First-principles data

With PBEsol, we obtain for migration of the Ge interstitial in wurtzite BeO (path: the lowest for long-range travel within one plane, charge 0) (remark: a rival form or path lies close; not checked against measurements) a lowest principal value of the saddle's elastic dipole less the ground state's orientation average (positive if it expands the crystal) of -10.1 eV, a middle principal value of the saddle's elastic dipole less the ground state's orientation average (positive if it expands the crystal) of 10.3 eV and a highest principal value of the saddle's elastic dipole less the ground state's orientation average (positive if it expands the crystal) of 14.0 eV.